Computed values

Compound  Case  Theory  Remark  Zero-point energy correction to the forward activation energy, with hydrogen [eV]  Zero-point energy correction to the forward activation energy, with deuterium [eV]  Zero-point energy correction to the reverse barrier for hydrogen [eV]  Zero-point correction to the reverse barrier with deuterium [eV]  Zero-point energy correction to the reaction energy, with hydrogen [eV]  ZPE(final state) − ZPE(initial state), D isotope [eV]
a Si dangling bond (backed by two Si and one Ge) near the interface of SiO2 on Si0.5Ge0.5(001) strained to Si  0.8 Å into the Si0.5Ge0.5 from interface 2, total charge 0, reaction: Si-H + HF → Si-F + H2  DFT (r2SCAN)  one path at one site in one model; the reactants have a lower arrangement; only H's modes are counted; not checked against measurements  -0.120  -0.085  -0.028  -0.020  -0.091  -0.065